First-principles data

DFT (r2SCAN) gives A15 Mo3Al (space group Pm-3n) a formation energy of the most stable exchange antisite pair of 2.48 eV.

DFT (r2SCAN) gives InSr2Zn2 (space group C2/c) a formation energy of the most stable exchange antisite pair of 0.42 eV.

DFT (r2SCAN) predicts that GaInTe3 (space group Cc) has a formation energy of the most stable exchange antisite pair of 0.01 eV.

DFT (r2SCAN) predicts that Al2Ca2Ge3 (space group C2/m) (elements: metals) has a formation energy of the most stable exchange antisite pair of 0.97 eV.

r2SCAN+U predicts that NiFe2O4 (space group P4122) (elements: metals) has a formation energy of the most stable exchange antisite pair of 0.17 eV.

DFT (r2SCAN) gives CoGaMnV (space group P-43m) a formation energy of the most stable exchange antisite pair of -0.45 eV.

DFT (r2SCAN) gives Co2La9Sn3 (space group P-3m1) (remark: another defect is cheaper) a formation energy of the most stable exchange antisite pair of 1.79 eV.

DFT (r2SCAN) predicts that Cu2S4SiZn (space group Pmn2_1) has a formation energy of the most stable exchange antisite pair of 0.22 eV.

r2SCAN+rVV10 gives Sc4Te4Se (space group C2/m) a formation energy of the most stable exchange antisite pair of 0.95 eV.

r2SCAN+rVV10 gives InGeTe (space group R-3m) a formation energy of the most stable exchange antisite pair of 0.47 eV.

DFT (r2SCAN) predicts that Ga8Ni6Zn (space group R-3) has a formation energy of the most stable exchange antisite pair of 0.02 eV.

DFT (r2SCAN) predicts that AsLi (space group P2_1/c) has a formation energy of the most stable exchange antisite pair of 1.81 eV.